First-principles data

La2Rh2Pd [P4/mbm] by optB86b-vdW → density of states within about 0.2 eV of the Fermi level 0.468 states/eV per atom
Hg3Zn2Te5 [Cm], Se_Te center (site 4 of 5), 1 out of 15 by SOGGA → theoretical gap between filled and empty levels 0.000 eV
In3Al4As4Sb3 [Cm] by HSE06 → theoretical widest gap near the Fermi level 0.339 eV, theoretical gap between filled and empty levels 0.339 eV
ZrSn4S4Se6 [P3m1], Sb_Se center (site 4 of 6), 1 out of 18 by r²SCAN+D3(BJ)-ATM → substitution energy 1.88 eV
Mn2FeAl3(101) surface [P4/mmm], film thickness 5.4 Å by PBEsol+SOC → work function 4.04 eV
RhAg3Zn4 [P4/mmm], (110) surface, 6.5 Å film by r²SCAN+D3(BJ)-ATM (remark: doubtful: it includes the strain energy of another functional's geometry) → surface energy 1.38 J/m2
NiCu3 [R-3m], Au substituting for Cu (site 3 of 4), 16.7% Au by r²SCAN → lattice constant a 2.609 Å, lattice constant c 49.61 Å, mean distance from the doped site to its 12 nearest neighbours 2.693 Å, change in volume per atom 9.500 %
trigonal Fe3B7O13Cl boracite by r²SCAN+rVV10 → theoretical widest gap near the Fermi level 1.367 eV, theoretical gap between filled and empty levels 1.180 eV
CaRh3GaGe [P-6m2], neutral Ca vacancy, 36-atom cell by HSE06 → density of states within about 0.4 eV of the Fermi level 0.378 states/eV per atom
Fe6AlSi [P4/mmm], Ga_Si center, 1 out of 4 by mBEEF (remark: doubtful: it includes the strain energy of another functional's geometry) → substitution energy 0.15 eV
Y2Au2Sn [P42/mnm], neutral Y vacancy (site 2 of 2), 40-atom cell, from the pure elements by PET-OMAD-S (machine-learned potential) → formation energy 3.01 eV
wolframite indium niobate, Te_In center, 1 out of 4 by AM05 → net spin moment of the cell 0.969 μB, largest spin moment on one atom 0.250 μB
MgLaCuP2 [P3m1], In_Mg center, 1 out of 6 by r²SCAN → lattice constant a 4.122 Å, lattice constant c 7.072 Å, mean distance from the doped site to its 4 nearest neighbours 2.571 Å, change in volume per atom 1.189 %
Ca2ZnTeO6 [R3], Sc_Ca center (site 1 of 2), 1 out of 6 by r²SCAN (remark: doubtful: it includes the strain energy of another functional's geometry) → substitution energy 0.00 eV
Mg3HfCo8 [P3m1], Ir substituting for Co (site 2 of 4), 1 in 24 by PBEsol+DMFT → largest lasting moment of a d shell in the paramagnet 0.466 μB, largest instantaneous moment of a d shell 1.480 μB
AuIn, thin film exposing the (001) face, t ≈ 13 Å, outermost In atoms replaced with Pd by r²SCAN (remark: doubtful) → density of states within about 0.2 eV of the Fermi level 0.310 states/eV per atom